DFT results

* dissociation of adsorbed Ni(cyclo[CCHCHCHCH])(NO) into Ni(NO)* and cyclo[CCHCHCHCH]* on Ni(111): optB88-vdW//rev-vdW-DF2 (remark: this method puts whole depositions too far uphill; a ligand is bound by another atom than usual) Δ_rE for separately adsorbed species 1.11 eV
* Si(100)-(2×1) with 0.5 ML OH and 0.5 ML H (one of each on every dimer, OH all on one side of the row), band of the bend of SiH bonded to three Si (2 modes per cell) at the reacting site after the step O-H* + HfCl4 → O-HfCl3* + HCl, slab model with a cell area of 1.2 nm²: GGA-PBEsol (remark: not checked against measurements; the product may have lower forms) IR intensity per cell with the field normal to the surface 0.5 km/mol
* hexagonal Cu3P: RPBE//rev-vdW-DF2 (remark: not checked against measurements) heat of formation at 298 K from solid copper and black phosphorus, with harmonic phonons -0.034 eV/atom
* 2H-AlN, germanium substituting for nitrogen (Ge_N), spin magnetic moments of 1 and 2 μB in charge states +4 and +3, respectively: r²SCAN (remark: one charge is never the lowest (negative U); an unsure charge correction; such values missed their lab check) photoluminescence linewidth at 0 K for recombination of a conduction-band electron with the defect in charge state +4 0.57 eV
* the reaction O2* → 2 O* on Rh(111) precovered with 6.0 O per nm², 1.01 nm² cell: RPBE//rev-vdW-DF2 (remark: any barrier to entering the layer is left out) E_TS relative to the gas-phase reactant -0.02 eV
* gas-phase dissociative electron attachment e⁻ + GeMe2F → GeMeF + CH3⁻: B2GP-PLYP-D3(BJ)//ωB97X-D3(BJ) (remark: not checked against measurements) thermochemical threshold E_th(0 K) 1.68 eV
* Zn + Ga system (two neutral atoms in free space), lowest-lying state found, measured from the free-atom dissociation limit: scalar-relativistic Hartree-Fock (remark: not checked against measurements) energy relative to the separated atoms at R = 2 Å 2.047 eV, energy relative to the separated atoms at R = 2.2 Å 1.002 eV, energy relative to the separated atoms at R = 2.4 Å 0.510 eV
* AlH(CH3)2Br* + ScBr2* -> Al(CH3)2Br* + ScHBr2* on Al/Sc-terminated Al3Sc (111): optB88-vdW//rev-vdW-DF2 (remark: the same calculation in rev-vdW-DF2 missed its lab check; the saddle is only one stage's, and another may be higher; the barrier may be too low, as DFT didn't follow the whole path; DFT didn't follow the whole path) activation energy relative to the separately adsorbed reactants 0.01 eV
* α-cristobalite SiO2(101) with 2.4 OSiMe3 and 2.4 OH per nm², recoil ejection of CH3 from the surface, whole CH3 group kicked along the outward surface normal, 1 C–Si bond to the surface, group's C atom 1.00 Å below the topmost atom, 1.63 nm² cell, 0 K: r2SCAN+rVV10 on r2SCAN geometries (remark: not checked against measurements) unrelaxed binding energy of CH3 (cost of removal as a neutral unit, all atoms fixed) 4.36 eV
* Al(CH3)2ClF(ads) → Al(CH3)2F(ads) + Cl(ads) on Al-terminated RuAl(100): r2SCAN+rVV10//rev-vdW-DF2 (remark: the same calculation in rev-vdW-DF2 missed its lab check) activation energy from the adsorbed reactant 0.05 eV
* wurtzite-structure ZnO containing 4.17 at.% sodium and 4.17 at.% gallium relative to total cations, fully relaxed, single Zn44Na2Ga2O48 SQS, single domain: HSE (remark: not checked against measurements) piezoelectric constant e33 1.14 C m⁻², piezoelectric constant e31 -0.54 C m⁻², piezoelectric constant e15 -0.42 C m⁻², thin-film piezoelectric stress constant e31,f (clamped) -1.09 C m⁻²
* InGaZnO4 (space group R3m) with 6.25% Si substitution on the In sublattice (7.7×10²⁰ cm⁻³), gallium and zinc occupying different crystal layers, neutral dopant superlattice, r2SCAN cell parameters of the undoped host, SOC excluded: TASK on r2SCAN geometries (remark: the same calculation in HSE06 missed its lab check) E_F − E_V 3.480 eV, increase in the optical absorption threshold energy 0.811 eV, electron optical mass 0.406 mₑ, intraband plasma frequency 1.61 eV
* bare Mo(110) surface, reaction Ru(EtCp)2 → Ru(EtCp)* + EtCp* (Ru(EtCp)2 = bis(ethylcyclopentadienyl)ruthenium) at a full inhibitor layer of butanethiol (bound by BuSH → C4H9S* + ½ H2; 5.9 per nm²), less one molecule per cell,, 1.54 nm² periodic slab model: r2SCAN+rVV10 (remark: not checked against measurements; a product has no bond to the surface, and might desorb; the inhibitors move aside, over an unknown barrier) reaction energy from the separated reactants to the adsorbed products 0.73 eV
* cyclo-C(CC)CCC(CH)CHCH adsorbed on Ru(10-15): rev-vdW-DF2 net Bader charge of the adsorbate -1.74 e, adsorption-induced work function change at a coverage of one adsorbate per 1.35 nm² -0.30 eV, highest adsorbate normal-mode frequency (harmonic approximation) 3071 cm^-1
* monoclinic HfO2, iron substituting for hafnium (Fe_Hf), spin magnetic moments of 6 and 5 μB in charge states +2 and +1, respectively: r²SCAN (remark: the same atoms are lower as another defect; the spin is unsure; one charge would lose its carrier to a band; such energies were too low in their lab check) E_em for electron capture at q = +2 (vertical, if radiative) 4.15 eV
* Mo5Si3 [No. 140], molybdenum antisite on the silicon site (Mo_Si), Si on Wyckoff site 8h: RPBE + defect scattering theory (remark: not checked against measurements) orientationally averaged specific residual resistivity (dilute limit) 59.1 μΩ cm per at.%
* alpha-GaN, nitrogen antisite on the gallium site (N_Ga), N↑ − N↓ equivalent to 0 μB at q = 0 and 1 μB at q = -1, higher-lying local minimum at q = 0: HISS + one-dimensional multiphonon theory with HSE06 coupling (remark: from an extrapolated curve; other routes probably dominate; depends on where the coupling is taken; such values missed their lab check badly, and real capture can be far faster) hole capture cross section by direct multiphonon emission at 300 K for the defect in charge state -1 1.3e-18 cm²
* the reaction CH2CNCH* → CHCNCH* + H* on Ir(111): harmonic transition-state theory on optB88-vdW//rev-vdW-DF2 (remark: the same calculation in rev-vdW-DF2 missed its lab check on barriers) log10(k_1/s⁻¹), forward step, T = 200 °C 8.6, log10(k_1/s⁻¹), forward step, T = 300 °C 9.4, log10(k_1/s⁻¹), forward step, T = 400 °C 9.9, lg(k_rev/s⁻¹) at 300 °C, site-normalised, unit coverages 7.0
* amorphous In-Ga-Zn oxide (In:Ga:Zn = 2:2:1), O atom (neighbours Zn at 1.94 Å (which has 4 O), Ga at 1.98 Å (5 O), Ga at 2.00 Å (5 O), In at 2.36 Å (6 O)), defect-free, quenched sample 4, 1 eV broadening, energy scale calibrated to ZnO's measured peak: r2SCAN with a full core hole (remark: such values missed their lab check; a learned potential made the glass) photon energy at which the O K-edge absorption cross section first reaches 0.25 Mb 532.80 eV, O K-edge XAS intensity-weighted average energy (IWAE, 528–548 eV) 538.43 eV, O K-edge absorption peak energy (single peak) 534.9 eV
* bare C54-TiSi2(001), C atom (in C3H9Si; bonded to 3 H and Si; one of 2 alike) of reacted SiHMe3 (split into C3H9Si (on Si and Ti) and H (on Si and Ti)), coverage 0.64 per nm²: r2SCAN ΔSCF on r2SCAN+rVV10 geometries (remark: its lab check passed, but had no case like this; the thin slab distorts; the surface is metastable, as it has a lower form; other products may be lower) C 1s core-electron binding energy (CEBE) from E_F on a scale anchored to one measured line 284.46 eV
* V_O with 2 added H near the a-Al2O3/a-InGa3Zn2O8 interface, within non-crystalline Al2O3, 5.2 Å from interface no. 1: TASK (remark: one site in one model; one charge is only metastable; the passivant doesn't stay bonded at the defect; the same calculation in HSE06 missed its lab check) Fermi level above the amorphous InGa3Zn2O8 VBM at which charge states +4 and +3 have equal formation energy 3.79 eV, Fermi level above the amorphous InGa3Zn2O8 VBM at which charge states +3 and +2 have equal formation energy -0.96 eV
* removal of one neutral chlorine atom from BHFCl⁺ in vacuum to leave BHF⁺: ωB97M-V//ωB97X-D3(BJ) (remark: not checked against measurements) ΔE of dissociation at 0 K 1.29 eV
* 3C-SiC (F-43m) with N on 3.7% of the Si sites (1.8×10²¹ cm⁻³), periodic array of neutral dopants, at the undoped r2SCAN lattice, site symmetry 3m, no spin-orbit coupling: r²SCAN (remark: not checked against measurements; the valence band edge is ill-defined) calculated mean energy of the majority-spin N p level in the gap (above the valence band edge) 1.01 eV, calculated bottom of the majority-spin N p level in the gap (above the valence band edge) 0.60 eV, calculated top of the majority-spin N p level in the gap (above the valence band edge) 1.33 eV, degree of filling of the majority-spin nitrogen p level in the forbidden gap 100 %, share on N of the majority-spin N p level in the gap 36 %
* cubic Y2O3, nitrogen substituting for oxygen (N_O), most stable geometry for each charge state: r²SCAN (remark: the supercell may bias an open shell's anisotropy; not checked against measurements) lowest principal value of the force dipole tensor at defect charge q = 0 (positive when it dilates the crystal) 0.7 eV, intermediate eigenvalue of the elastic dipole tensor in charge state 0 (positive for lattice expansion) 2.6 eV, highest principal component of the elastic dipole tensor, P_max (charge state 0, positive for expansion of the host) 4.7 eV